Computed values

Hf5Zr5Pt6 in Amm2
functional: r2SCAN meta-GGA
longest Zr–neighbour distance in the first coordination sphere: 3.455 Å

CuZr in Cmcm
functional: DFT (PBEsol)
longest Zr–neighbour distance in the first coordination sphere: 3.297 Å

Zr2Ni2ZnGe in Amm2
functional: DFT (PBE)
longest Zr–neighbour distance in the first coordination sphere: 3.346 Å

Zr3Ti2N5 in C2/m, -3% biaxial strain in the (100) plane
functional: DFT (PBE)
longest Zr–neighbour distance in the first coordination sphere: 2.307 Å
lattice strain Δd/d0 of the (100) planes: 1.849 %

monoclinic ZrTi3O8 in Pm, [100] axis strained uniaxially by +1%
functional: DFT (PBEsol)
longest Zr–neighbour distance in the first coordination sphere: 2.136 Å
mean strain normal to the load axis: -0.284 %

orthorhombic HfZr2TiO8 in Amm2, at 12 GPa
functional: DFT (PBE)
longest Zr–neighbour distance in the first coordination sphere: 2.061 Å
volume strain εV: -6.282 %

monoclinic ZrWS4 in P2/m, at 1.5 GPa
functional: rev-vdW-DF2
longest Zr–neighbour distance in the first coordination sphere: 2.539 Å
volume strain εV: -3.193 %

Hf3ZrS6Se2 in Pm, +3% biaxial strain in the (001) plane
functional: PBE+D3(BJ)
longest Zr–neighbour distance in the first coordination sphere: 2.708 Å
lattice strain Δd/d0 of the (001) planes: -1.298 %